First-principles data

Mo2SSe2Te in P3m1, P3m1 ordered phase, 4% dissimilar pairs | rev-vdW-DF2 | energy relative to the P3m1 ordering with 8% unlike pairs: 2.803 meV atom⁻¹